DFT results

HSE run on (110) Nb2WMo6 surface (C2/m, #12), 8.4-Å-thick slab (remark: doubtful: it includes the strain energy of another functional's geometry) finished: surface energy σ = 3.5 J m⁻²
HISS run on (110) Sc3TiIr4 surface (P4/mmm, #123), 4.4-Å-thick slab finished: workfunction = 4.0 eV
rev-vdW-DF2 run on Nb3Te (Pm-3n, #223), Li-for-Nb substitution (Li(Nb)), 1-in-24 replacement finished: electronic density of states near the Fermi level (within about 0.4 eV) = 0.568 states/eV per atom
GGA-PBEsol run on (100) BaCu2P2 surface (I4/mmm, #139), 7.9-Å-thick slab (remark: doubtful) finished: electronic density of states near the Fermi level (within about 0.2 eV) = 0.506 states/eV per atom
PET-OMat-S (machine-learned potential) run on Co2AgAl (P-6m2) finished: formation energy from the elements = 0.1 eV/atom
r²SCAN+D3(BJ) run on CdI2-type SiS2, Se-for-S substitution (Se(S)), 1-in-36 replacement finished: lattice parameter along the a axis = 3.280 Å, c-axis length = 5.862 Å, mean distance between the dopant and its 3 nearest neighbours = 2.417 Å, change in cell volume per atom = 0.580 %
GGA-PBEsol run on Zr5Pb3Te (P63/mcm, #193), Hf-for-Zr substitution (Hf(Zr)) (8-fold site), 1-in-20 replacement finished: electronic density of states near the Fermi level (within about 0.4 eV) = 0.510 states/eV per atom
PBEsol+DMFT run on (110) ZrW2MoN2 surface (P4mm, #99), 8.5-Å-thick slab finished: theoretical bandgap = 0.0 eV
WC run on Cs2RuCl5Br (I4mm, #107), neutral missing Ru atom (v(Ru)), simulation box of 36 atoms finished: electronic density of states near the Fermi level (within about 0.4 eV) = 0.427 states/eV per atom, spin polarization P close to the Fermi level = -78.18 %, M_tot per cell = 5.974 μ_B, maximum local spin moment = 1.390 μ_B
GGA-PBEsol run on Pb2SnSeTe2 (P1, #1), neutral missing Se atom (v(Se)) (next to 3 Pb and 3 Sn), simulation box of 24 atoms finished: theoretical energy separation between the highest filled and lowest empty states = 0.000 eV
r²SCAN run on Sr2NiO3Cl, thin film exposing the (100) face, thickness ~8 Å, Mn replacing the outermost Ni atoms finished: EA = 4.0 eV
SevenNet-l3i5 (machine-learned potential) run on IrRhP4 (Pc) finished: B_0 = 170 GPa
DFT-LDA run on IrPS3Se (P-1, #2), Sb-for-Se substitution (Sb(Se)), 1-in-6 replacement finished: theoretical maximum bandgap in the neighbourhood of the Fermi energy = 0.930 eV, theoretical energy separation between the highest filled and lowest empty states = 0.000 eV
HSE run on YCuS2 (P21/c, #14) finished: theoretical maximum bandgap in the neighbourhood of the Fermi energy = 2.256 eV, theoretical energy separation between the highest filled and lowest empty states = 2.256 eV
GGA-PBEsol run on (100) ScPtPdZn surface (I-4m2, #119), 8.2-Å-thick slab finished: surface energy σ = 1.7 J m⁻²
HSE run on (110) Ta3Nb4 surface (I4/mmm, #139), 4.6-Å-thick slab (remark: doubtful: it includes the strain energy of another functional's geometry) finished: surface energy σ = 2.4 J m⁻²
BEEF-vdW run on (010) Sc6As2S surface (C2/m, #12), 7.4-Å-thick slab finished: electronic density of states near the Fermi level (within about 0.2 eV) = 1.203 states/eV per atom
GGA-PBEsol run on (001) Mn5Fe2 surface (C2/c, #15), 12.5-Å-thick slab (remark: doubtful) finished: workfunction = 4.2 eV
r²SCAN run on Ga5As3Se3 (Pmm2, #25) finished: hole conductivity effective mass (directional harmonic mean) = 0.665 m₀, shear modulus (VRH average) = 30.87 GPa, Hill-averaged Young's modulus = 77.05 GPa, ν_VRH = 0.248, speed of sound (longitudinal, polycrystalline) = 4.256 km/s, speed of sound (shear waves, polycrystal) = 2.463 km/s
rSCAN run on C14 Laves phase ZrRe2 finished: electronic density of states near the Fermi level (within about 0.4 eV) = 0.852 states/eV per atom
r²SCAN run on (100) YPt2Cu surface (I4/mmm, #139), 8.2-Å-thick slab finished: workfunction = 3.7 eV
HSE run on (10-10) Cu7Zn2 surface (P-62m, #189), 18.0-Å-thick slab (remark: doubtful) finished: electronic density of states near the Fermi level (within about 0.2 eV) = 0.230 states/eV per atom
GGA-PBEsol run on V15Al (Pm-3m), neutral V vacancy (site 3 of 4), 32-atom cell finished: electronic density of states near the Fermi level (within about 0.4 eV) = 1.386 states/eV per atom
HSE run on Pb2CdSSe2 (Imm2, #44), neutral Se on the S site (Se(S)), pure-element reservoirs, 30-atom supercell (remark: doubtful: it includes the strain energy of another functional's geometry) finished: energy of formation = -0.1 eV